DFT results

- monoclinic Ga2AlAs2Sb (Cm, monoclinic): PET-MAD-S 1.6 (machine-learned potential) volume 24.8 Å³/atom
- rhombohedral TaCrCN (R3m, rhombohedral): AM05 (remark: doubtful) density of states within about 0.2 eV of the Fermi level 0.387 states/eV per atom, spin polarisation near the Fermi level 3.49 %